Computed values

We ran r²SCAN on Zr3Co3GaSi2 [P-62m] and found that its computed bandgap energy is 0.00 eV.
We ran r2SCAN+U on BaCuFeO3 [P4/nmm] and found that its magnetic moment per atom is 0.00 Bohr magnetons per atom.
When CoO(OH) [Pnma] is calculated with r2SCAN+rVV10, the computed bandgap energy is 1.63 eV.
When Mn3AlC [Pm-3m] (double counting: fixed, bands: r2scan, kelvin: 600) is calculated with r2SCAN+DMFT at 600 K with a fixed double counting, paramagnetic, the DMFT spectral gap in the paramagnetic state is 0.0 eV, the long-time local moment from DMFT is 1.64 μB and the instantaneous on-site magnetic moment m_inst (DMFT) is 2.48 μB.
We ran r²SCAN on Al2SnSi2 [Pmma] and found that its mass per unit volume is 3.67 g/cm^3, its ΔE vs. competing phases is 79 meV/atom, its E_coh per atom is 3.88 eV per atom and its DOS at the Fermi level is 0.23 per eV per atom.
We ran r²SCAN on Ti3RuGa2Ge3 [P1] and found that its mass per unit volume is 6.83 g/cm^3, its ΔE vs. competing phases is 56 meV/atom, its E_coh per atom is 4.72 eV per atom and its DOS at the Fermi level is 0.42 per eV per atom.
When InAlSe2 [I-42d] is calculated with r2SCAN+rVV10, the atomic volume is 27.1 A^3/atom.
We ran r²SCAN on Ca2OSe [Pmmm] and found that its computed direct band gap is 2.43 eV.
When Ni2MnGeO6 [P-1] is calculated with r2SCAN+U, the formation energy is -1.60 eV per atom.
We ran r²SCAN on Sc2ZrTaN5 [P-1] and found that its mass per unit volume is 6.99 g/cm^3, its ΔE vs. competing phases is 21 meV/atom and its E_coh per atom is 6.87 eV per atom.
When Os6PtB7 [P-6m2] is calculated with r²SCAN, the formation energy is -0.20 eV per atom.
When Sc4BN5 [Cc] is calculated with r²SCAN, the formation energy is -1.98 eV per atom.
We ran r²SCAN on Cu3O4 [P21/c] and found that its bulk elastic modulus is 103 GPa.
When the (001) surface of VS2 [I-4m2] is calculated with r2SCAN+rVV10, the E_surf is 0.36 J m-2.
When Ga2Si [P6_3/mmc] is calculated with r²SCAN, the mass per unit volume is 4.40 g/cm^3, the ΔE vs. competing phases is 201 meV/atom, the E_coh per atom is 3.25 eV per atom and the DOS at the Fermi level is 0.36 per eV per atom.
We ran HSE06 on TiGeO4 [P2_1/c] and found that its computed bandgap energy is 3.22 eV.